Calculated properties

Compound; Space group; System; Method; Remark; Enthalpy of formation [eV atom⁻¹]; lab value
SnZnO2; R-3m; -; MACE-MPA-0 (machine-learned potential); -; -1.09; -
tetragonal CdZn4Se5; I-4m2, No. 119; -; AM05; doubtful: it includes the strain energy of another functional's geometry; -0.63; -
MgO; -; -; PBE; -; -2.68; formation enthalpy -143.84 kcal/mol (periclase)
tetragonal TiNbAl6; P4/mmm, No. 123; -; PET-MAD-S 1.6 (machine-learned potential); -; -0.45; -
hexagonal Co2Si; P63/mmc, No. 194; -; PBE; -; -0.38; Co2Si (Co2Si type, orthorhombic, Pnma): formation enthalpy -27.6 kcal/mol
CuInSe2; -; two-dimensional crystal; SCAN; -; -0.31; -
hexagonal WSn2; P6422, No. 181; -; PW91; doubtful: it includes the strain energy of another functional's geometry; 0.52; -
TaMo2N3; P-6m2; -; PBEsol; -; -0.77; -
tetragonal Sr2ZrTiO6; P4/mcc, No. 124; -; PBEsol; -; -3.29; -
cubic SrClI; F-43m, No. 216; -; MACE-MPA-0 (machine-learned potential); -; -2.14; -
trigonal PbMgSeTe; P3m1, No. 156; -; WC; doubtful: it includes the strain energy of another functional's geometry; -0.60; -
Y3TaO7; Cmme; -; PBE; -; -3.20; -
orthorhombic Ta5MoC6; Cmmm, No. 65; -; LAK; doubtful: it includes the strain energy of another functional's geometry; -0.53; -
BaSiO2S; P4/mmm; -; PBE; -; -1.58; -
trigonal SbBN2; P3m1, No. 156; -; PBEsol; -; 0.26; -
monoclinic In2BAlN4; Cm, No. 8; -; PBE+D2; doubtful: it includes the strain energy of another functional's geometry; -0.30; -
tetragonal In2GaAlP4; P-42m, No. 111; -; MACE-MPA-0 (machine-learned potential); -; -0.37; -
HgZn2Pb; F-43m; -; LDA; -; 0.26; -
In2AlP3; P-3m1; P-3m1 order with 17% unlike pairs; LAK; doubtful: it includes the strain energy of another functional's geometry; -0.09; -
ice VIII (H2O); I41/amd; -; PBE+D4; doubtful: it includes the strain energy of another functional's geometry; -1.04; H2O (ice, P63/mmc): formation enthalpy -292.72 kJ/mol, or -1.0113 eV/atom (298 K)
tetragonal Ga2AlPAs2; I-4m2, No. 119; -; PET-OMat-S (machine-learned potential); -; -0.40; -
Zr4NbN5; R-3m; -; SevenNet-l3i5 (machine-learned potential); -; -1.56; -
WC-type VC; -; -; PBE; -; -0.14; VC (NaCl-type, Fm-3m): formation enthalpy -100 kJ/mol
tetragonal ZrMoC2; P4/mmm, No. 123; -; WC; -; -0.41; -